{"formula": "CsInBr3", "sg": "Imm2", "case": "-3% biaxial strain in the (001) plane", "xc": "DFT-r2SCAN", "calculated Eg (direct) [eV]": 3.069}
{"formula": "ordered K₂Sn₀.₅Ge₀.₅SeTe", "sg": "Pm, No. 6", "xc": "PET-OMat-S+D3(BJ) (machine-learned potential)", "remark": "without LO-TO splitting", "highest phonon wavenumber at q = 0 (without LO–TO splitting) [cm-1]": 248}
{"formula": "TiRh₂Ga", "sg": "I4/mmm, No. 139", "xc": "DFT-HSE06", "θD from elastic constants [K]": 455.6}
{"formula": "ordered Cd₀.₂Zn₀.₈Te", "sg": "P3m1, No. 156", "case": "+2% biaxial strain in the (0001) plane", "xc": "DFT-PBEsol", "remark": "doubtful", "mean clamped-ion dielectric constant": 8.890, "directionally averaged long-wavelength refractive index": 2.982}